Task: estimate the r2SCAN+rVV10 result for the Cd_Mg defect in MgZnSe2 [P-4m2] (an ordered alloy).
Answer: nearest-neighbour Cd–Se distance, charge state 0 2.64 angstrom and Cd displacement from the ideal lattice site, charge state 0 0.01 angstrom